DFT results

- MgBeSi₂As₄ (space group I4̄): HSE calculated maximum bandgap in the neighbourhood of the Fermi energy 1.802 eV, calculated HOMO-LUMO energy gap ΔE_HL 1.802 eV
- InGa3Se4 (space group P63mc), Si substituting for Ga (site 3 of 3), 1 in 18: HSE06+D3(BJ) (remark: doubtful) calculated maximum bandgap in the neighbourhood of the Fermi energy 1.172 eV
- In₃Ga₄P₄As₃ (space group R3m), substitutional Sn on the P site (next to 4 In), 1 of 12 replaced: HSE calculated maximum bandgap in the neighbourhood of the Fermi energy 0.304 eV, calculated HOMO-LUMO energy gap ΔE_HL 0.000 eV
- CdZn5O6 (space group Cm), neutral O vacancy (site 6 of 6), 24-atom cell: B3PW91 calculated maximum bandgap in the neighbourhood of the Fermi energy 2.090 eV, calculated HOMO-LUMO energy gap ΔE_HL 2.090 eV
- Cd₃Zn₄S₃Te₄ (space group R3m), substitutional Bi on the Te site (next to 1 Cd and 3 Zn), 1 of 12 replaced: HSE (remark: doubtful: the run may have ended in a false, metastable or unconverged electronic or spin state) calculated maximum bandgap in the neighbourhood of the Fermi energy 0.594 eV, calculated HOMO-LUMO energy gap ΔE_HL 0.000 eV, total spin magnetic moment of the cell 0.006 μ_B, largest local spin magnetic moment μ_spin 0.015 μ_B
- Sn₃Ge₃Si₁₀ (space group Cm): HSE calculated maximum bandgap in the neighbourhood of the Fermi energy 0.550 eV, calculated HOMO-LUMO energy gap ΔE_HL 0.550 eV
- SrYAuSe₃ (space group Cmcm), substitutional Lu on the Y site, 25% Lu doping: HSE calculated maximum bandgap in the neighbourhood of the Fermi energy 2.020 eV, calculated HOMO-LUMO energy gap ΔE_HL 2.020 eV
- magnesium orthosilicate (space group Fd3̄m), substitutional Be on the Si site, 1 of 4 replaced: r²SCAN calculated maximum bandgap in the neighbourhood of the Fermi energy 5.245 eV, calculated HOMO-LUMO energy gap ΔE_HL 0.000 eV [experimental value: undoped Mg2SiO4 (forsterite, Pnma): band gap 8.7 eV (300 K, normal-incidence specular reflectance)]
- magnesium sulfide (space group Pmmn): PBE0 calculated maximum bandgap in the neighbourhood of the Fermi energy 5.163 eV, calculated HOMO-LUMO energy gap ΔE_HL 5.163 eV
- strontium dialuminate (space group C2/c), substitutional Sb on the Al site (site 2 of 2), 1 of 16 replaced: HSE calculated maximum bandgap in the neighbourhood of the Fermi energy 4.432 eV, calculated HOMO-LUMO energy gap ΔE_HL 4.432 eV [experimental value: SrAl4O7 (C2/c): optical gap 5.11 eV (powder, doped with 15% Dy3+, combustion synthesis, UV absorption)]
- Ca3Al3Si2NbO14 (space group P321), Co substituting for Al, 1 in 6: HSE calculated maximum bandgap in the neighbourhood of the Fermi energy 3.653 eV, calculated HOMO-LUMO energy gap ΔE_HL 3.653 eV, total spin magnetic moment of the cell 4 μ_B, largest local spin magnetic moment μ_spin 3.082 μ_B
- ZnGa₂SnN₄ (space group I4̄), neutral Sn antisite on the Ga site (site 1 of 2), calculated in a cell of 40 atoms: HSE calculated maximum bandgap in the neighbourhood of the Fermi energy 1.689 eV, calculated HOMO-LUMO energy gap ΔE_HL 0.000 eV
- α-tin monosulfide (space group Pnma): evGW0@PBEsol calculated maximum bandgap in the neighbourhood of the Fermi energy 1.231 eV, calculated HOMO-LUMO energy gap ΔE_HL 1.231 eV [experimental value: band gap 1.1 eV]
- alpha-RbN3 (space group I4/mcm), Ra substituting for Rb, 1 in 8: HSE calculated maximum bandgap in the neighbourhood of the Fermi energy 4.954 eV, calculated HOMO-LUMO energy gap ΔE_HL 0.000 eV
- GaAl₅P₃As₃ (space group Pm), neutral Ga antisite on the Al site (site 2 of 5), calculated in a cell of 24 atoms: mTASK calculated maximum bandgap in the neighbourhood of the Fermi energy 2.518 eV, calculated HOMO-LUMO energy gap ΔE_HL 2.518 eV
- ZrVO4 (space group C2/m), F substituting for O (site 2 of 4), 12.5% F: HSE calculated maximum bandgap in the neighbourhood of the Fermi energy 2.594 eV, calculated HOMO-LUMO energy gap ΔE_HL 2.594 eV, total spin magnetic moment of the cell 3 μ_B, largest local spin magnetic moment μ_spin 1.632 μ_B
- Mg3S2Se (space group Cc), neutral Mg vacancy (site 2 of 3), 72-atom cell: r²SCAN0 calculated maximum bandgap in the neighbourhood of the Fermi energy 2.822 eV, total spin magnetic moment of the cell 2 μ_B, largest local spin magnetic moment μ_spin 0.489 μ_B
- TaVO₅ (space group Pnma): TPSSh calculated maximum bandgap in the neighbourhood of the Fermi energy 3.061 eV, calculated HOMO-LUMO energy gap ΔE_HL 3.061 eV
- NaAlP₂S₆ (space group Fdd2): HISS calculated maximum bandgap in the neighbourhood of the Fermi energy 4.252 eV, calculated HOMO-LUMO energy gap ΔE_HL 4.252 eV
- Pb₈Se₃Te₅ (space group P4̄m2): HSE calculated maximum bandgap in the neighbourhood of the Fermi energy 0.750 eV, calculated HOMO-LUMO energy gap ΔE_HL 0.750 eV
- pentafluorophenylsilver (space group Cmcm), substitutional B on the C site (site 1 of 4), 8.33% B doping: ωB97X (remark: doubtful) calculated maximum bandgap in the neighbourhood of the Fermi energy 5.885 eV
- chalcopyrite-type CuPN₂: r²SCAN+rVV10 calculated maximum bandgap in the neighbourhood of the Fermi energy 2.174 eV, calculated HOMO-LUMO energy gap ΔE_HL 2.174 eV
- H₆AsNO₄ (space group I4̄2d), substitutional P on the N site, 1 of 4 replaced: HSE calculated maximum bandgap in the neighbourhood of the Fermi energy 6.145 eV, calculated HOMO-LUMO energy gap ΔE_HL 6.145 eV
- sodium strontium orthoborate (space group P2₁/c), substitutional Pb on the Na site, 1 of 8 replaced: GGA-PBEsol calculated maximum bandgap in the neighbourhood of the Fermi energy 2.590 eV, calculated HOMO-LUMO energy gap ΔE_HL 0.448 eV